DFT results

r²SCAN+rVV10 run on amorphous SiO₂ with a surface OH density of 4.1 nm⁻², band of the Si-O stretch of O bonded to Hf and Si (mixed with the Hf-O stretch of O bonded to Hf and Si; one mode per cell) at the reacting site before the step O-H* + O-HfI3* → (O)2HfI2* + HI (earlier: HfI4 binds at O-H and loses I as HI), 1.5 nm² surface cell (remark: such values missed their lab check in r2SCAN+rVV10; one small patch, and a learned potential made the glass) finished: harmonic wavenumber = 1067 cm-1, harmonic wavenumber with D in place of H = 1067 cm-1
rev-vdW-DF2 run on clean, 2×1-reconstructed (001) face of silicon, band of the antisymmetric stretch of H bonded to Ge and Si (one mode per cell) at the reacting site after the step Ge2H6(g) → Ge2H5* + H* (at neighbouring atoms of two dimers in one row (bare Si and bare Ge)), 2.4 nm² surface cell (remark: the product may have lower forms) finished: harmonic wavenumber = 1492 cm-1